* Al2SeS2 (space group I41md, No. 109): r²SCAN+rVV10 and r²SCAN hole effective mass including the polaron correction 4.0 m_0
* RbCe2Se6 (space group Immm, No. 71): r²SCAN+rVV10 Ce-5d N(EF) per eV per Ce atom 0.037, Ce-4f N(EF) per eV per Ce atom 3.03, Se-4p N(EF) per eV per Se atom 0.027
* GaS/BiBrTe vdW heterojunction: r²SCAN+rVV10 with HSE06 band edges (remark: this method failed a lab check: barrier for holes) Ev(BiBrTe) - Ev(GaS) 0.975 eV
* potassium fluorogermanate (space group P-3m1, No. 164), F interstitial, in the growth that favours it most: r²SCAN with HSE06 band edges defect formation energy ΔHD,q (q = +1, EF = EV) 0.65 eV
* BaIr2Si2 (space group Fddd): r²SCAN abs(CQ) for Ir 266 MHz, highest Ir NQR frequency 147 MHz
* thallium pentaphosphide (space group Pmc21, No. 26): r²SCAN + spin-orbit coupling (remark: The undoped crystal's own electrons and holes change the coefficient by 10 μV/K or more up to 10¹⁸ per cm³ at 900 K, and the second set's often at heavier doping and lower temperature too. Those values hang on the gap, and on giving electrons and holes the same relaxation time. r2SCAN usually makes a gap too narrow. HSE06 gives these bands a gap of 1.67 eV) σa/τ (undoped, 600 K) 1.9e-05 ×10¹⁸ per Ω m s, intrinsic b-axis conductivity per unit relaxation time (σb/τ) at T = 600 K 1.9e-05 ×10¹⁸ per Ω m s, c-axis electrical conductivity per relaxation time σ/τ of the undoped material at 600 K 2.2e-05 ×10¹⁸ per Ω m s
* InSe(0001) [P63/mmc] deposited on BaCu2S2(101) [Pnma]: r²SCAN+rVV10 with HSE06 band edges Ev(InSe) - Ev(BaCu2S2) -0.92 eV, Ec(InSe) - Ec(BaCu2S2) -1.83 eV
* GaSb/In0.125Al0.875As0.25Sb0.75 heterojunction on a (001) GaSb substrate: HSE06 + spin-orbit coupling Ec(In0.125Al0.875As0.25Sb0.75) - Ec(GaSb) 0.403 eV
* Sr2SnS4 (space group Ama2, No. 40): r²SCAN+rVV10 single-axis rms displacement u_rms (Sr, 298 K) 0.133 Å, single-axis rms displacement u_rms (Sn, 298 K) 0.100 Å, single-axis rms displacement u_rms (S, 298 K) 0.116 Å
* Cs2Au2UTe4 (space group C2/m): r²SCAN+rVV10 abs(CQ) for Au 513 MHz, highest Au NQR frequency 260 MHz
* stannite Cu2ZnSiTe4 (space group I-42m), Mn on Zn's site, in the growth that favours it most: r²SCAN+rVV10 with HSE06 band edges energy of defect formation with the Fermi level at the gap centre 0.11 eV
* Sb2SiTe4 (space group R-3m, No. 166), conduction-band electrons: HSE06 + spin-orbit coupling S at carrier concentration 1e+20 cm⁻³ and T = 300 K -97 μV K⁻¹
* TiCoRuAl (space group F-43m, No. 216): HSE06 + spin-orbit coupling relaxation-time-normalized electrical conductivity of the undoped crystal at 600 K 0.0087 ×10¹⁸ per Ω m s, relaxation-time-normalized electrical conductivity of the undoped crystal at 900 K 0.20 ×10¹⁸ per Ω m s
* La2PdAuGe2 (space group P-6m2, No. 187), 197Au Mössbauer resonance: r²SCAN Au quadrupole splitting 3.61 mm/s, Au-site Vzz 34.0 ×10²¹ V/m², EFG asymmetry (Au) 0.00
* ZnTeO3 (space group Pbca): r²SCAN hole effective mass including the polaron correction 9.7 m_0
* P4/nmm BiOCl(001) on F-43m NbRuSb(100): r²SCAN+rVV10 with HSE06 band edges (remark: this method missed its lab check) Ec(BiOCl) - Ec(NbRuSb) -0.75 eV